Computed values

BiSSbTe2, 2D sheet, both in-plane lattice constants changed by +1.5% | MACE-MPA-0+D3(BJ) (machine-learned potential) | ΔE vs. the undeformed cell 2.748 meV/atom | avg. in-plane σ2D (tension > 0) 0.931 N/m
NaCl-type neodymium monosulfide, uniaxial strain ε = -1.2% along [001] | CHGNet 0.3.0 (machine-learned potential) | ΔE vs. the undeformed cell 1.421 meV/atom | tension-positive uniaxial stress -1.591 GPa